Within RPBE//rev-vdW-DF2, dissociation of adsorbed Ir(PF3) into adsorbed Ir and adsorbed PF3 on Si-terminated IrSi(011) (axes b < a < c) precovered with 16.5 Si atoms/nm² (cell cross-section 1.57 nm^2) (remark: the surface itself rearranges; only an estimate, as no saddle converged) is found to have a transition-state energy relative to the separately adsorbed products of 0.05 eV. Within rev-vdW-DF2, SiCl4(a) → SiCl3(a) + Cl(a) on Si-terminated Mo3Si(110) predosed to a coverage of 11.8 N atoms/nm² (cell cross-section 1.35 nm^2) (remark: this method missed its lab check on clean surfaces' barriers; the surface itself rearranges; the layer rearranges into a higher form than its reference, and a lower one may exist; the layer rearranges into a lower form than its reference; the layer has a lower arrangement that the search missed; counts from the reactant's rearranged layer; may include a further rebuilding of the surface) is found to have a transition-state energy relative to the separately adsorbed products of 2.18 eV. the reaction SiH3CH3* → CH3* + SiH3* on Ru/Si-terminated CsCl-type RuSi(110) precovered with 7.2 Cl per nm² (cell cross-section 0.97 nm^2) was studied in rev-vdW-DF2 (remark: this method missed its lab check on clean surfaces' barriers; the surface itself rearranges; the layer rearranges into a higher form than its reference, and a lower one may exist; the barrier may be too high, as the path starts above the reactants' lowest state), where its transition-state energy relative to the separately adsorbed products equals 0.89 eV. Within r2SCAN+rVV10//rev-vdW-DF2, SiH3Cl* dissociation into SiH2Cl* and H* on the Si-terminated (112) surface of tetragonal MoSi2 with 6.5 preadsorbed Br atoms per nm² (cell cross-section 1.24 nm^2) (remark: the same calculation in rev-vdW-DF2 missed its lab check on clean surfaces' barriers; the surface itself rearranges; the layer rearranges into a higher form than its reference, and a lower one may exist; the layer has a lower arrangement that the search missed; the barrier may be too high, as the path starts above the reactants' lowest state) is found to have a transition-state energy relative to the separately adsorbed products of 0.92 eV. Within r2SCAN+rVV10//rev-vdW-DF2, the reaction CuI* → Cu* + I* on Al-terminated θ-CuAl2(001) precovered with 6.8 I per nm² (1.46 nm² cell) (remark: the same calculation in rev-vdW-DF2 missed its lab check on clean surfaces' barriers; the surface itself rearranges; an adsorbed atom has sunk below the surface; an adsorbed state may be short-lived; the saddle has no imaginary mode on a rigid slab; the saddle is mainly another motion than the bond's breaking; a reactant or product has no intact minimum) is found to have a transition-state energy relative to the separately adsorbed products of 0.36 eV. Within r2SCAN+rVV10//rev-vdW-DF2, Si3H8* → SiH3SiH2SiH2* + H* on Co/Si-terminated CoSi(100) with 4.3 preadsorbed PF3 per nm² (cell cross-section 1.17 nm^2) (remark: the same calculation in rev-vdW-DF2 missed its lab check on clean surfaces' barriers; an adsorbed state may be short-lived; the slab's lower magnetic state isn't used) is found to have a transition-state energy relative to the separately adsorbed products of 0.11 eV. the reaction SiHCl3* → SiHCl2* + Cl* on Ni/Si-terminated NiSi(111) precovered with 7.8 Ni per nm² (1.16 nm² cell) was studied in r2SCAN+rVV10//rev-vdW-DF2 (remark: the same calculation in rev-vdW-DF2 missed its lab check on clean surfaces' barriers; an adsorbed state may be short-lived; only an estimate, as no saddle converged), where its transition-state energy relative to the separately adsorbed products equals 1.36 eV. the reaction HCHO* → HCO* + H* on Ru(0001) precovered with 2.9 CH2CHCH2 per nm² (1.02 nm² cell) was studied in RPBE//rev-vdW-DF2 (remark: an adsorbed state may be short-lived), where its transition-state energy relative to the separately adsorbed products equals 0.43 eV. Within r2SCAN+rVV10//rev-vdW-DF2, N2O* → NO* + N* on Mo(110), 1.1 C6H5CH3 per nm² precoverage (cell cross-section 1.75 nm^2) (remark: the same calculation in rev-vdW-DF2 missed its lab check on clean surfaces' barriers; the top lies below the separated reactants or products) is found to have a transition-state energy relative to the separately adsorbed products of 2.80 eV and an apparent activation energy relative to the gas-phase reactant of -2.64 eV. Within optB88-vdW//rev-vdW-DF2, the reaction Al(CH3)3* → Al(CH3)2* + CH3* on Al-terminated Al3Ta(110) precovered with 8.6 CH3O per nm² (cell cross-section 1.4 nm^2) (remark: the same calculation in rev-vdW-DF2 missed its lab check on clean surfaces' barriers; the surface itself rearranges; the layer rearranges into a higher form than its reference, and a lower one may exist; an adsorbed state may be short-lived; the layer has a lower arrangement that the search missed; the saddle has no imaginary mode on a rigid slab; getting through the layer probably has a higher barrier) is found to have a transition-state energy relative to the separately adsorbed products of 2.25 eV. Within RPBE//rev-vdW-DF2, SiH3CH3* → CH3* + SiH3* on tetragonal WSi2(112) (Si-terminated) with 4.0 N(CH3)2/nm² preadsorbed (cell cross-section 1.24 nm^2) (remark: the barrier may be too low, as DFT didn't follow the whole path) is found to have a transition-state energy relative to the separately adsorbed products of 1.84 eV and an apparent activation energy relative to the gas-phase reactant of 2.36 eV. the reaction SiH3CH3* → CH3* + SiH3* on Si-terminated PtSi(011) (axes b < a < c) precovered with 5.1 F per nm² (1.58 nm² cell) was studied in rev-vdW-DF2 (remark: this method missed its lab check on clean surfaces' barriers; the surface itself rearranges; the layer rearranges into a higher form than its reference, and a lower one may exist), where its transition-state energy relative to the separately adsorbed products equals 2.02 eV. the reaction Si3H8* → SiH3SiH2SiH2* + H* on Ni-terminated δ-Ni2Si(100) (axes b < a < c) precovered with 5.7 CO per nm² (1.05 nm² cell) was studied in r2SCAN+rVV10//rev-vdW-DF2 (remark: the same calculation in rev-vdW-DF2 missed its lab check on clean surfaces' barriers; the layer rearranges into a higher form than its reference, and a lower one may exist), where its transition-state energy relative to the separately adsorbed products equals 0.50 eV, its apparent activation energy relative to the gas-phase reactant equals -1.64 eV and its change in apparent activation energy relative to the clean surface, both measured from the gas phase equals 2.29 eV. the elementary step Si3H8* → SiH3SiH2* + SiH3* on the Si-terminated C54-TiSi2(111) slab bearing 1.7 C6H6 species per nm² (cell cross-section 1.82 nm^2) was studied in r2SCAN+rVV10//rev-vdW-DF2 (remark: the same calculation in rev-vdW-DF2 missed its lab check on clean surfaces' barriers), where its transition-state energy relative to the separately adsorbed products equals 1.29 eV and its apparent activation energy relative to the gas-phase reactant equals 0.05 eV. the reaction Si2Cl6* → 2 SiCl3* on Si-terminated NbSi2(10-12) precovered with 3.9 Si per nm² (1.53 nm² cell) was studied in RPBE//rev-vdW-DF2 (remark: the surface itself rearranges; the search may have missed a lower arrangement of the layer; DFT didn't follow the whole path), where its transition-state energy relative to the separately adsorbed products equals 2.51 eV. the reaction SiCl4* → SiCl3* + Cl* on Si-terminated NiSi2(111) precovered with 13.0 Si per nm² (1.15 nm² cell) was studied in r2SCAN+rVV10//rev-vdW-DF2 (remark: the same calculation in rev-vdW-DF2 missed its lab check on clean surfaces' barriers; the surface itself rearranges; the saddle is mainly another motion than the bond's breaking), where its transition-state energy relative to the separately adsorbed products equals 1.65 eV. Within optB88-vdW//rev-vdW-DF2, SiH4* + Cl* → SiH3* + HCl* on Si-terminated TaSi2(10-12) with a Cl precoverage of 9.2 per nm² (cell cross-section 1.53 nm^2) (remark: the same calculation in rev-vdW-DF2 missed its lab check on clean surfaces' barriers; the surface itself rearranges; the layer rearranges into a higher form than its reference, and a lower one may exist; the layer has a lower arrangement that the search missed; the barrier may be too high, as the path starts above the reactants' lowest state; may include a further rebuilding of the surface; the layer is metastable; only an estimate, as no saddle converged) is found to have a transition-state energy relative to the separately adsorbed products of 3.01 eV. the reaction Ru(acac)2* → Ru(acac)* + acac* on Al-terminated RuAl(100) precovered with 7.4 Al per nm² (1.61 nm² cell, acac: acetylacetonate) was studied in rev-vdW-DF2 (remark: this method missed its lab check on clean surfaces' barriers; the surface itself rearranges), where its transition-state energy relative to the separately adsorbed products equals 1.20 eV. Within RPBE//rev-vdW-DF2, HCOOH* → CHOH* + O* on Ir(111) at an hfac precoverage of 1.9 nm⁻² (1.61 nm² cell, hfac: hexafluoroacetylacetonate) is found to have a transition-state energy relative to the separately adsorbed products of 0.67 eV. Within RPBE//rev-vdW-DF2, the reaction Si3H8* → SiH3SiH2SiH2* + H* on Si-terminated CoSi2(111) precovered with 2.7 Me-amd per nm² (1.49 nm² cell, Me-amd: N,N'-dimethylacetamidinate) (remark: the layer rearranges into a lower form than its reference; the layer has a lower arrangement that the search missed) is found to have a transition-state energy relative to the separately adsorbed products of 2.00 eV. Within r2SCAN+rVV10//rev-vdW-DF2, the reaction AlH(CH3)2* → AlH(CH3)* + CH3* on Al/Ni-terminated NiAl(110) precovered with 2.4 dmap per nm² (1.64 nm² cell, dmap: 1-dimethylamino-2-propoxide) (remark: the same calculation in rev-vdW-DF2 missed its lab check on clean surfaces' barriers; the layer rearranges into a lower form than its reference; the layer has a lower arrangement that the search missed) is found to have a transition-state energy relative to the separately adsorbed products of 1.23 eV. Within rev-vdW-DF2, the reaction Rh(CH2CHCH2)(CO)* → Rh(CO)* + CH2CHCH2* on Al/Rh-terminated RhAl(110) precovered with 4.9 AlCl per nm² (1.01 nm² cell) (remark: this method missed its lab check on clean surfaces' barriers) is found to have a transition-state energy relative to the separately adsorbed products of 1.02 eV and a change in apparent activation energy relative to the clean surface, both measured from the gas phase of -0.77 eV.